Calculations on the etch step F2(g) → F (on a further H) + F (on a further Si), with the surface's Si-H parted, which frees HF (the first reaction of F2 near the Si-Si back bond of (*Si)3SiF) on Si(111) with one H bonded to every outermost Si atom (simulation cell with a 1.15 nm² cross-section parallel to the surface) with ωB97M-V//r2SCAN+rVV10 (remark: not checked against measurements) yield an E(product) − E(separated reactants) of -6.81 eV. With r2SCAN, we obtain for wurtzite AlN with 8.33% B on the cation sublattice ((0001) film, +3% epitaxial strain, one Al44B4N48 SQS supercell, single-domain state) (remark: not checked against measurements) a C11 of 358 GPa, a C12 of 98 GPa, a C13 of 108 GPa, a C33 of 308 GPa and a C44 of 135 GPa. With harmonic transition-state theory on r2SCAN+rVV10//rev-vdW-DF2, we obtain for the decomposition of *P2 to 2 *P over tetragonal WSi2(112) with silicon termination (remark: the same calculation in rev-vdW-DF2 missed its lab check on barriers; the surface itself rearranges) a log10 of the forward rate constant in s⁻¹ at 200 °C of 8.2, a log10 of the forward rate constant in s⁻¹ at 300 °C of 9.0, a log10 of the forward rate constant in s⁻¹ at 400 °C of 9.6 and a log₁₀(k_−1/s⁻¹), reverse step, per site with θ = 1 for each reacting adsorbate, T = 300 °C of 6.3. With optB88-vdW//r2SCAN+rVV10, we obtain for the reaction EtOH → C2H5O* + H* (by C-H scission; EtOH = ethanol) on bare W(110) slab (cell footprint 1.13 nm²) (remark: r2SCAN+rVV10 missed its lab check on barriers) an Ea from the adsorbed state of 0.78 eV and an apparent activation energy relative to the separated reactants of -0.22 eV. Calculations on the overall reaction Rh(CH2CHCH2)3(g) + (3/2) CH3CH(CH3)OH(g) = Rh(s) + (3/2) CH3C(CH3)O(g) + 3 CH3CHCH2(g) with rev-vdW-DF2 (remark: this method missed its lab check, putting depositions too far uphill) yield a reaction energy from total electronic energies of -0.84 eV, a ΔrG at 200 °C, pi = 1 bar for every gas of -2.90 eV, a ΔrG at 300 °C, pi = 1 bar for every gas of -3.30 eV and a ΔrG at 400 °C, pi = 1 bar for every gas of -3.69 eV. With CCSD(T)//PBE0-D3(BJ), we obtain for the gas-phase reaction Cu(hfac)(PF3) → Cu(hfac) + PF3 (hfac: hexafluoroacetylacetonato) an enthalpy of bond dissociation at 298 K of 139.5 kJ mol⁻¹. With r2SCAN, we obtain for the O2 interstitial in amorphous In-Zn oxide with a cation ratio of In:Zn = 1:3 (charge 0, as a triplet O2 molecule, with O bonded to no metal, and O bonded to Zn at 2.27 Å) (remark: a learned potential made the glass) an O–O bond length of 1.226 Å, a highest local vibrational mode frequency of the defect (harmonic, frozen host) of 1402 cm⁻¹ and an average Bader effective charge of the O in question of -0.13 e. Calculations on the solution-phase oxidation by HO2⁻ of the Si–Si linkage in SiF3–Si(SiH3)3 (a cluster mimicking silicon, with water as solvent) (stepwise oxidative pathway, 1 M etchant, 3 added explicit waters) with LC-ωPBE-D3(BJ)/SMD//B3LYP-D4 (remark: this method missed its lab check; the change with temperature is unreliable) yield a log10(k_Eyring/s⁻¹) per bond at 80 °C with 1 mol/L etchant of 5.1. With PBE0-D3(BJ)/SMD//B3LYP-D4, we obtain for the aqueous reaction of the HF2⁻ ion with Ti(OH)3-NH2 (a model cluster for the oxidised surface of titanium nitride) that breaks the Ti–N bond (3 additional explicit water molecules, 1 M etchant, pathway in which the metal first binds the incoming group) (remark: this method missed its lab check; includes the metal's uptake of water; the metal may hold too few waters) a G(product complex) − G(separated reactants) at 25 °C of -47.3 kJ mol⁻¹. Calculations on an O atom (bonded to 1 In, 2 Ga and 1 Zn; 3.15 Å from the defect) at an O vacancy holding one H (charge +1; as H on metal; the missing O was bonded to 2 In and 1 Ga; nearest metals Ga at 1.9 Å, In at 2.1 Å, In at 2.7 Å, In at 3.5 Å and In at 3.6 Å) in amorphous InGaZnO4 with r2SCAN (remark: such values missed their lab check; a learned potential made the glass) yield a C_Q(¹⁷O) of 4.12 MHz and a η (EFG) of 0.86. With r2SCAN-D4//PBE0-D3(BJ), we obtain for the gas-phase reaction BMe2(SH) → BMe2 + SH (remark: not checked against measurements) an enthalpy of bond dissociation at 298 K of 439.9 kJ mol⁻¹. Calculations on the reaction N-H* + N-SiCl3* → (N)2SiCl2* + HCl (later ligand exchange; following N-H* + SiCl4 → N-SiCl3* + HCl; the grafted Si is bonded to one NH of the surface) on β-Si3N4(0001) with 6.0 NH2 and 6.0 NH per nm² (1.50 nm² cell) with transition-state theory on HSE06-D3(BJ)//r2SCAN+rVV10 (remark: r2SCAN+rVV10 missed its lab check on barriers) yield a log k (base 10, s⁻¹), 100 °C of -12.8, a log k (base 10, s⁻¹), 200 °C of -7.6, a log k (base 10, s⁻¹), 300 °C of -4.2 and a log k (base 10, s⁻¹), 400 °C of -1.8.